| Formula | Symmetry | Case | Method | Filled surface states above valence top [eV] | Tensile surface stress averaged over directions [N/m] |
|---|---|---|---|---|---|
| MgAlF₅ | Immm | (010) surface plane, terminated by F over MgAlF₃ | r²SCAN | 0.99 | 0.2 |